First-principles data

## Hf2Ti3Fe6Co2Sn3 in R-3m
DFT-r2SCAN results
shear modulus: 83 GPa
elastic modulus (E): 205 GPa

## inverse spinel magnesium orthotitanate in Imma, #74
DFT-r2SCAN results
shear modulus: 79 GPa
elastic modulus (E): 204 GPa

## LiMnAs in F-43m, #216
r2SCAN+rVV10 results
shear modulus: 40 GPa
elastic modulus (E): 98 GPa

## Zn3Fe2GeS8 in Pc, #7
DFT-r2SCAN results
shear modulus: 24 GPa
elastic modulus (E): 60 GPa